Simulation summary

r2SCAN+U run on triclinic Cr₃NiP₆Te₂O₂₄ [P1] finished: cell volume per atom = 12.5 Å³ per atom
r2SCAN+U run on cubic MnCu₆O₈ [Fm-3m] finished: cell volume per atom = 12.3 Å³ per atom
r2SCAN meta-GGA run on Cu9Al2Ge [P4/mmm] finished: cell volume per atom = 12.2 Å³ per atom
r2SCAN meta-GGA run on tetragonal FeCeSi [P4/nmm] finished: cell volume per atom = 18.9 Å³ per atom
r2SCAN meta-GGA run on BaIrInGe [P4/nmm] finished: cell volume per atom = 27.4 Å³ per atom
r2SCAN meta-GGA run on tetragonal AgY₃ [P4/mmm] finished: cell volume per atom = 29.0 Å³ per atom
r2SCAN meta-GGA run on LaPd2SnSb [P4/nmm] finished: cell volume per atom = 23.0 Å³ per atom
r2SCAN meta-GGA run on tetragonal PtIr₃Sc₄ [P4/mmm] finished: cell volume per atom = 16.9 Å³ per atom
r2SCAN meta-GGA run on tetragonal Mg₃Sc [P4/mmm] finished: cell volume per atom = 23.0 Å³ per atom
r2SCAN meta-GGA run on monoclinic Sc₈SiTe₃ [Pm] finished: cell volume per atom = 23.1 Å³ per atom
r2SCAN meta-GGA run on tetragonal Sn₃ZnPt₄Ca₂ [P-4m2] finished: cell volume per atom = 21.3 Å³ per atom
r2SCAN+U run on triclinic AmV₂P₄O₁₄ [P-1] finished: cell volume per atom = 12.3 Å³ per atom
r2SCAN meta-GGA run on ZrNi4Ag [F-43m] finished: cell volume per atom = 13.0 Å³ per atom
r2SCAN meta-GGA run on monoclinic Cu₂PdCa₈ [Cm] finished: cell volume per atom = 31.9 Å³ per atom
r2SCAN meta-GGA run on tetragonal PbTl₃Sr₄ [I4/mmm] finished: cell volume per atom = 34.0 Å³ per atom
r2SCAN meta-GGA run on hexagonal AlAgSc [P6₃/mmc] finished: cell volume per atom = 18.7 Å³ per atom